Calculated properties

compound  theory  remark  result
tungsten diselenide (0001) [P6_3/mmc]/sodium nitrate (0001) [R-3c] heterointerface  r2SCAN+rVV10 with HSE06 band edges  -  valence band offset E_v(WSe2) − E_v(NaNO3) 2.89 eV; conduction band offset E_c(WSe2) − E_c(NaNO3) -0.820 eV
R-3m RbLuO2(10-14) on R-3m KLuS2(0001), fit 2  r2SCAN+rVV10 with HSE06 band edges  -  valence band offset E_v(RbLuO2) − E_v(KLuS2) -1.38 eV; conduction band offset E_c(RbLuO2) − E_c(KLuS2) 0.512 eV
F-43m AlAs(110) on P21/c Ba3As14(010)  r2SCAN+rVV10 with HSE06 band edges  -  valence band offset E_v(AlAs) − E_v(Ba3As14) -0.334 eV; conduction band offset E_c(AlAs) − E_c(Ba3As14) -0.112 eV
dicalcium aluminate (010) [Ima2]/strontium metaantimonate (10-11) [P-31m] heterointerface  r2SCAN+rVV10 with HSE06 band edges  -  valence band offset E_v(Ca2Al2O5) − E_v(SrSb2O6) 2.11 eV; conduction band offset E_c(Ca2Al2O5) − E_c(SrSb2O6) 2.55 eV
ruthenium diselenide (100) [Pa-3]/CaMg2As2(10-11) [P-3m1] heterointerface  r2SCAN+rVV10 with HSE06 band edges  -  valence band offset E_v(RuSe2) − E_v(CaMg2As2) -0.974 eV; conduction band offset E_c(RuSe2) − E_c(CaMg2As2) -1.59 eV
Pbca HfO2(010) on Immm LiC(011)  r2SCAN+rVV10 with HSE06 band edges  -  valence band offset E_v(HfO2) − E_v(LiC) -0.625 eV; conduction band offset E_c(HfO2) − E_c(LiC) 0.741 eV
tin disulfide (0001) [P-3m1]/iron monosilicide (100) [P2_13] heterointerface  r2SCAN+rVV10 with HSE06 band edges  -  valence band offset E_v(SnS2) − E_v(FeSi) -0.848 eV; conduction band offset E_c(SnS2) − E_c(FeSi) -0.0203 eV
silica(001) [P4_12_12]/hafnium oxide (001) [Pbca] heterointerface  r2SCAN+rVV10 with HSE06 band edges  -  valence band offset E_v(SiO2) − E_v(HfO2) -0.182 eV; conduction band offset E_c(SiO2) − E_c(HfO2) 1.36 eV
Fm-3m SrCl2(111) on R-3m CsICl2(12-32)  r2SCAN+rVV10 with HSE06 band edges  -  valence band offset E_v(SrCl2) − E_v(CsICl2) -1.13 eV; conduction band offset E_c(SrCl2) − E_c(CsICl2) 2.31 eV
P-3m1 MgI2(0001) on F-43m CuI(110)  r2SCAN+rVV10 with HSE06 band edges  -  valence band offset E_v(MgI2) − E_v(CuI) -1.25 eV; conduction band offset E_c(MgI2) − E_c(CuI) 0.328 eV
indium arsenide (110) [F-43m]/Ba4Ta2O9(10-10) [P6_3/m] heterointerface  r2SCAN+rVV10 with HSE06 band edges  -  valence band offset E_v(InAs) − E_v(Ba4Ta2O9) 1.72 eV; conduction band offset E_c(InAs) − E_c(Ba4Ta2O9) -3.58 eV
lithium chloride (100) [Fm-3m]/zinc chloride (100) [Pna2_1] heterointerface  r2SCAN+rVV10 with HSE06 band edges  -  valence band offset E_v(LiCl) − E_v(ZnCl2) -0.301 eV; conduction band offset E_c(LiCl) − E_c(ZnCl2) 2.03 eV
zinc telluride (110) [F-43m]/barium hydride bromide (001) [P4/nmm] heterointerface  r2SCAN+rVV10 with HSE06 band edges  -  valence band offset E_v(ZnTe) − E_v(BaHBr) 0.790 eV; conduction band offset E_c(ZnTe) − E_c(BaHBr) -1.26 eV
zirconium disulfide (0001) [P-3m1]/zinc sulfide (0001)A [P6_3mc] heterointerface, lattice match 2  r2SCAN+rVV10 with HSE06 band edges  -  valence band offset E_v(ZrS2) − E_v(ZnS) 0.838 eV; conduction band offset E_c(ZrS2) − E_c(ZnS) -0.933 eV
calcium fluoride (111) [Fm-3m]/praseodymium(III) oxide (0001) [P-3m1] heterointerface, lattice match 3  r2SCAN+rVV10 with HSE06 band edges  4f levels left out  valence band offset E_v(CaF2) − E_v(Pr2O3) -3.66 eV; conduction band offset E_c(CaF2) − E_c(Pr2O3) 0.641 eV
P3121 BeF2(10-10) on Pnma ScAlO3(110)  r2SCAN+rVV10 with HSE06 band edges  -  valence band offset E_v(BeF2) − E_v(ScAlO3) -2.80 eV; conduction band offset E_c(BeF2) − E_c(ScAlO3) 1.73 eV